Simulation summary

At the SCAN+rVV10 level, tetragonal barium palladium phosphide BaPdP (I41md) shows a density of states within about 0.2 eV of the Fermi energy of 0.570 states/eV per atom.

At the DFT-r2SCAN level, monoclinic NaCu3Hg2Ge2S8 (C2) shows a m_e* of 0.10 m₀.

According to PBE0, a N_O center (3-fold site) in M-type gadolinium tantalate (site fraction 1/16) (remark: doubtful) has a calculated widest gap in the density of states around E_F of 3.130 eV.

At the DFT-HSE06 level, Au substituting for Pt (site 4 of 4) in La7RuPt4 (Cm) (1 in 12) shows a density of states within about 0.4 eV of the Fermi energy of 0.616 states/eV per atom.

At the DFT-r2SCAN level, CsRbTe3 (Cmc21) shows a V/N of 44.6 Å3/atom.

According to MS2, tetragonal intermetallic Nb2CoIrPb2 (P-4m2) has a m_e* of 1.19 m₀.

At the MACE-MPA-0 (machine-learned potential) level, tetragonal yttrium lutetium copper oxide YLuCu4O8 (I-4) shows a G_VRH of 56.86 GPa, a Hill-averaged Young's modulus of 152.1 GPa, a highest phonon frequency at q = 0 for the cell used in the calculation of 572.0 cm-1, a formation energy referenced to the I41/a phases of LuCu2O4 and YCu2O4 of 0.905 meV/atom, a Poisson's ratio (Voigt–Reuss–Hill average) of 0.337 and a longitudinal wave velocity of the polycrystalline aggregate of 5.756 km s⁻¹.

At the revTPSS level, a neutral Nb-on-Ta antisite in TaNbCN (P63mc) (32-atom cell) shows a density of states within about 0.4 eV of the Fermi energy of 0.313 states/eV per atom.

According to PET-OMat-S (machine-learned potential), Mo substituting for V (next to 4 Al and 8 V) in V5Al3 (C2/m) (1 in 20) has a substitutional energy of 0.25 eV.

At the DFT-PBEsol level, CaPo (Fm-3m) shows a V/N of 33.6 Å3/atom.

According to DFT-PBEsol, tetragonal MgZn2SSe2 (I-4m2) (remark: without LO-TO splitting) has a highest optical phonon frequency at Γ of 339 cm-1.

At the DD-RSH-CAM level, a V_Al^× center (next to 4 P) in monoclinic Ga3Al3P4As2 (Cm) (calculated in a cell of 36 atoms) (remark: doubtful: the moment doesn't fit the electron count, so bands are partly filled on this k-mesh) shows a calculated widest gap in the density of states around E_F of 1.448 eV, a calculated E_LUMO − E_HOMO of 0.000 eV, a total spin magnetic moment of the cell of 1.5 Bohr magnetons and a max. atomic spin moment m_s of 0.306 Bohr magnetons.

According to HISS, the (010) surface of orthorhombic thallium gallium oxide TlGaO2 (Ima2) (12.0 Å thin film) has a calculated smallest direct gap of 3.445 eV.

At the DFT-r2SCAN level, cubic Zr4AsN3 (Pm-3m) shows a calculated bandgap energy of 0.00 eV.

At the DFT-r2SCAN level, the (11-20) surface of Mn2IrN (P-6m2) (6.6 Å film) (remark: doubtful: the cells may be in different spin or electronic states, so their differences needn't come from the stated change) shows a density of states within about 0.2 eV of the Fermi energy of 0.552 states/eV per atom and a spin polarization near the Fermi level of 33.29 %.

At the vdW-DF-cx level, the (101) surface of tetragonal intermetallic Ir4Cu (I4/m) (9.6 Å thin film) shows a density of states within about 0.2 eV of the Fermi energy of 1.004 states/eV per atom.

According to DFT-r2SCAN, a V_Si^× center (site 6 of 7) in monoclinic Ti3WGeSi7 (P2) (vs. pure elements, 36 atoms/cell) has an E_f of 2.12 eV.

According to DFT-r2SCAN, a V_Pt^× center (4-fold site) in tetragonal yttrium platinum palladium germanide Y2Pt3PdGe4 (P-4m2) (vs. pure elements, 30 atoms/cell) has an E_f of 1.90 eV.

At the DFT-PBEsol level, trigonal intermetallic AuCu2Sn3 (P-3m1) shows a calculated bandgap energy of 0.00 eV.

At the mBEEF level, orthorhombic Ag2SiSeTe2 (Cmc21) (remark: doubtful: it includes the strain energy of another functional's geometry) shows a ΔE_f of -0.17 eV atom⁻¹.

At the DFT-r2SCAN level, a Mg_Ge center in chalcopyrite cadmium germanium arsenide (dopant: Mg, 10%) (remark: doubtful: the moment doesn't fit the electron count, so bands are partly filled on this k-mesh) shows a total spin magnetic moment of the cell of 0.694 Bohr magnetons and a max. atomic spin moment m_s of 0.048 Bohr magnetons.

According to DFT-PBEsol, a (001)-oriented slab of intermetallic CaIn2Ir4Sn4 (around 14 Å in thickness, indices relative to the ordered structure's axes, outermost Sn exchanged for Si) has a work function φ of 4.81 eV.

At the DFT-r2SCAN level, a Ge_Co^× center in cubic titanium manganese cobalt germanide TiMnCoGe (F-43m) (vs. pure elements, 32 atoms/cell) (remark: doubtful) shows an E_f of 3.14 eV.

At the r2SCAN+SOC level, a V_Y^× center (8-fold site) in hexagonal yttrium antimonide Y5Sb3 (P63/mcm) (calculated in a cell of 32 atoms) shows a density of states within about 0.4 eV of the Fermi energy of 0.691 states/eV per atom.